Q: What does rev-vdW-DF2 give for monoclinic Hf1 Se4 Sn1 (C2/m, #12) (in the unit cell of HfSnS₄) (remark: doubtful)?
A: The N(E) within ~0.2 eV of E_F is 0.291 states/eV per atom.